Simulation summary

At the r2SCAN with HSE06 band edges level, Al on Ge's site in Cu2HgGeSe2S2 (C2) (in the growth that favours it most) shows a formation energy with Fermi level at valence band top (charge 0) of 1.03 eV and a formation energy with Fermi level at valence band top (charge -1) of 1.05 eV. At the r2SCAN+rVV10 with HSE06 band edges level, an In substitutional on Hg in cinnabar (mercury sulfide) (P3₂21, No. 154) (under the most favorable growth conditions for the defect) shows a formation energy with Fermi level at valence band top (charge +1) of -0.74 eV.